1. tetragonal ordered SrTi₀.₅Hf₀.₅O₃ (No. 123), under 4.5 GPa pressure: PET-OMat-S (machine-learned potential) average volume per atom 12.9 Å³/atom
2. Ag2CuBr3 (P-3m1): PET-MAD-S 1.6 (machine-learned potential) lowest optical phonon frequency at Γ (imaginary shown as negative) 18.52 cm^-1